Calculated properties

| Compound | Space group | Case | Functional | Remark | Result |
|---|---|---|---|---|---|
| α-cristobalite SiO2(101) surface with 4.9 single silanol groups per nm² | - | surface O atom (bonded to Si, and to Cr of the adsorbate; 0.4 Å below the adsorbate-free surface's top heavy atom) beside the adsorbed product of the step O-H* + CrO2Cl2 → O-CrO2Cl* + HCl, areal coverage of 0.61 per square nanometer | r2SCAN+rVV10 | the product may have lower forms | r(O-Si) 1.65 Å; O–Cr(ads) bond length 1.71 Å |
| the aqueous equilibrium [TaO(C6H4O2)(OH)2(H2O)]⁻ ⇌ [TaO(C6H4O2)(OH)3]²⁻ + H⁺ | - | ligand, in any protonation state: catecholate | LC-ωPBE-D3(BJ)/SMD//B3LYP-D4 with no outer waters and a literature proton hydration energy | the same calculation in ωB97M-V/SMD missed its lab check; the method's mean absolute error on like measurements is 4.1 log units | −log₁₀ K_a (T = 25 °C) 12.8 |
| 0.25 ML O(hcp)/Ru(0001)-(2×2) | - | Cl atom (bonded to Nb, and to 2 Ru of the surface) of intact adsorbed NbCl5, areal coverage of 0.99 per square nanometer | RPBE ΔSCF on r2SCAN+rVV10 geometries | not checked against measurements | ΔE_B(Cl 2p3/2) + Φ(adsorbate-free surface), relative to the average over 5 Cl bonded to Nb in gaseous NbCl5 -1.91 eV |
| hexagonal La2O3 | P-3m1 | Fe on La's site, net spin 5 μB at charge 0 and 4 μB at charge -1 | HISS + one-dimensional multiphonon theory with HSE06 coupling | the carrier changes its orbital on the way; one vibration describes it poorly; the host also self-traps holes; other routes probably dominate; such values missed their lab check badly, and real capture can be far faster | hole capture cross section by direct multiphonon emission at room temperature for the defect in charge state -1 5.4e-22 cm² |
| an As dangling bond (backed by two Ga) near the interface of Al2O3 on As-terminated GaAs(001) | - | 0.7 Å into the GaAs from interface 1, the upper As-terminated (001) face of GaAs against Al2O3, total charge 0, reaction: among the atoms of As-H + HF, a step that breaks As-H and F-H and forms As-As and H-H | HSE | one path at one site in one model; the start was held apart, and is no minimum; not checked against measurements | E_IS − [E(neutral passivated site) + E(HF, gas)] -0.05 eV |
| wurtzite-phase Al0.67Sc0.33N(0001) layer between two molybdenum (110) contacts held at the same potential | - | 8 cation planes thick, ordered alloy with zigzag chains of the rarer cation, bcc Mo strained to fit the film, abrupt single-domain model, with 1 N removed and 1 O added for each outermost cation at its top interface, polarized away from the top interface, at the interface that the polarization points away from | r2SCAN+rVV10 | not checked against measurements | distance between the film's outermost cation plane and the first electrode plane 2.82 Å; buckling of the interfacial electrode plane 0.34 Å; Bader charge summed over the near half of the electrode, per interface area -1.16 e/nm²; average net Bader charge of the outermost O in the film -1.64 e; greatest out-of-plane protrusion of the film's O atoms past its interfacial cation layer 0.32 Å |
| polar orthorhombic (Pca21) ZrO2 with N on 1.56% of the anion sites and H on 1.56% of the anion sites | - | stress-free, Zr32O62NH cell, uniform polarization reversal with oxygen crossing the cation planes, through Pbcm | r2SCAN+rVV10 | - | transition-state cell volume normalised by the number of cation sites 33.12 Å3; calculated bandgap energy (at the transition state) 3.98 eV |
| GaN(10-10), with one NH2 on each top Ga and one H on each top N | - | band of the scissor of NH2 bonded to Ga (2 modes per cell) at the reacting site before the step N-H* + SiMe3(NMe2) → N-SiMe3* + HNMe2, 1.0 nm² cell | r2SCAN+rVV10 | not checked against measurements | IR intensity per cell from the dynamic dipole normal to the surface 20 km/mol |
| 4H-SiC | - | O substituting for C adjacent to H in an interstitial position, at a hexagonal (h) C lattice site, total spin moment 0 μB in the +3 charge state and 1 μB in the +2 charge state | r²SCAN | one charge is never the lowest (negative U); the pair isn't bound at some charges; such values missed their lab check | E_rel (q = +3, from the q = +2 geometry) 0.91 eV; E_rel (q = +2, from the q = +3 geometry) 0.70 eV |
| MnP-type NiSi (011) twin boundary with Sn in place of Si | - | solute coverage 3.01 atoms/nm² | r2SCAN + Landauer transport | this method missed its lab check on pure metals' clean boundaries; may not be converged | excess specific resistance relative to the clean boundary 0.22 fΩ m²; areal resistance 2.06 fΩ m²; mean reflection coefficient for electrons 53.7 %; G/A (Landauer) 0.2605 ×10¹⁵ S/m² |
| Ni substituting for Al at the Σ5 (310)[001] symmetric tilt grain boundary in L1_2-Al3Sc | - | one impurity atom per 1.06 nm² | RPBE | not checked against measurements | effect of solute on work of separation, per solute atom, Rice-Wang (positive = cohesion-enhancing, negative = embrittling), ground-state solute site on either fracture surface 0.41 eV |
| β-Ga2O3 | - | K substituting for Ga, Ga site with O coordination number 4 and average bond distance 1.84 Å, supercell moment 4 μB for charge +2, 3 μB for charge +1, metastable atomic arrangement for charge +1 | r²SCAN | the same atoms are lower as another defect; the spin is unsure; one charge would lose its carrier to a band; from an extrapolated curve; such barriers missed their lab check, and real ones can be far lower | electron capture barrier E_b (classical, CCD, initial charge state q = +2) 2.41 eV; Marcus barrier for conduction-band electron capture by the +2 charge state 2.35 eV |
| wurtzite AlN | P6_3mc | Ge substituting for Al adjacent to Ti substituting for Al, charge +1, spin 1/2, about Cs symmetry, nucleus: N with 3 Al at 1.85 to 1.89 Å and 1 Ti at 2.03 Å, 2.03 Å from the atom with the most spin | PBEsol on HSE06 geometries | - | ¹⁴N isotropic hyperfine coupling constant -1.54 MHz; axial part b of the ¹⁴N hyperfine interaction (A∥ = a_iso + 2b) 1.56 MHz; ¹⁴N nuclear quadrupole coupling constant 0.40 MHz; local spin population from Voronoi analysis 0.035 electrons |
| product complex of the gas-phase protolysis Ta((CH3)3CN)(N(CH3)2)3 + H2O2 → Ta((CH3)3CN)(N(CH3)2)2(OOH) + HN(CH3)2 | - | spin-zero state | PBE0-D3(BJ)//ωB97X-D3(BJ) | not checked against measurements | relative enthalpy at 298 K (vs. separated reactants) -118.5 kJ mol⁻¹ |
| h-BN | - | Mg substituting for B, total magnetic moment 1 μB for q = 0 and 0 μB for q = -1 | HISS | it has rearranged away from the named sites; such values missed their lab check | vertical optical emission energy, conduction band to defect, charge 0 before capture 3.23 eV; E_abs for electron photoemission to the conduction band from q = -1 (vertical) 4.79 eV; vertical emission energy for recombination of a valence band hole with the defect in charge state -1 1.47 eV; vertical optical ionization energy, hole to the valence band, initial charge state 0 3.03 eV |
| amorphous Ta2O5 with a surface OH density of 4.7 nm⁻² | - | Al atom (in C3H8AlO2; bonded to 2 O, and to 2 O of the surface) of the adsorbed product of the step O-AlMe(OiPr)* + H2O → O-Al(OH)(OiPr)* + CH4 (earlier: AlMe2(OiPr) monomer binds at O-H and loses Me as CH4), areal coverage of 0.79 per square nanometer | r2SCAN on r2SCAN+rVV10 geometries | one small patch, and a learned potential made the glass; the surface is metastable, as it has a lower form; the product may have lower forms | Q_Bader of Al (ground state) 2.48 e; Bader charge on core-ionised Al, counting the hole's positive charge 2.94 e; adsorbate's uptake of Bader electrons in response to core ionisation (overstates the charge transfer) 0.27 |